We ran PBEsol+SOC on tetragonal InPd6Mn in P4/mmm and found that its total magnetic moment per atom is 0.51 μ_B/atom.

When rhombohedral NdKO2 in R-3m ((10-10) biaxial strain, ε = +1%) is calculated with DFT (PBEsol), the total magnetic moment per atom is 0.75 μ_B/atom.

When rhombohedral Cr3Fe2O8 in R3m is calculated with LDA+U, the total magnetic moment per atom is 0.62 μ_B/atom.

We ran revTPSS on tetragonal NiCoV2Si2 in P-4m2 ((001) biaxial strain, ε = +1%) (remark: doubtful) and found that its total magnetic moment per atom is 0.13 μ_B/atom.

We ran r2SCAN meta-GGA on monoclinic Pt3Co2Fe in Cm and found that its total magnetic moment per atom is 1.29 μ_B/atom.

We ran SCAN+rVV10 on orthorhombic Mn2SeTe in Pmmn (remark: not the ground state) and found that its total magnetic moment per atom is 2.49 μ_B/atom.

We ran r2SCAN meta-GGA on Y2Co4Si3P in P4mm (+1% uniaxial strain along [110]) and found that its total magnetic moment per atom is 0.15 μ_B/atom.

When orthorhombic IrPO2F6 in Cmmm is calculated with DFT-LDA, the total magnetic moment per atom is 0.20 μ_B/atom.

We ran LDA+U on monoclinic In2MnS2Se2 in C2 (all spins aligned parallel) and found that its total magnetic moment per atom is 0.71 μ_B/atom.

When NdNi4Cu in Cmmm is calculated with DFT (PBEsol) (remark: doubtful: the run may have ended in a false, metastable or unconverged electronic or spin state), the total magnetic moment per atom is 0.41 μ_B/atom.

When FeAlSn in I4mm is calculated with DFT (PBEsol), the total magnetic moment per atom is 0.33 μ_B/atom.

We ran HLE17 on tetragonal Ni7Fe6Pt in P4/mmm and found that its total magnetic moment per atom is 1.50 μ_B/atom.

When orthorhombic MnPd2 in Pnma is calculated with r2SCAN meta-GGA (remark: not the ground state), the total magnetic moment per atom is 1.55 μ_B/atom.

We ran r2SCAN meta-GGA on NiCo2HfO6 in R3 (+0.8% biaxial strain in the (0001) plane) and found that its total magnetic moment per atom is 0.20 μ_B/atom.

We ran DFT-LDA on trigonal AlNiCo in P3m1 and found that its total magnetic moment per atom is 0.53 μ_B/atom.

When orthorhombic Ga2PdCo2IrMn2 in Pmmm is calculated with DFT (PBEsol), the total magnetic moment per atom is 1.12 μ_B/atom.